InP(110) (clean surface), surface In atom (bonded to 3 P, and to I of the adsorbate; 0.2 Å below the adsorbate-free surface's top heavy atom; one of 2 alike) beside reacted SiH2I2 (split into H2ISi (on In and P) and I (on In)), coverage 0.68 per nm²; r2SCAN on r2SCAN+rVV10 geometries (remark: other products may be lower); ground-state partial charge on In from Bader analysis 0.97 e; Bader charge on In in the core-hole state, including the charge of the hole 1.12 e; peak-to-peak variation of the initial-state indium 3d5/2 shift among like atoms 0.09 eV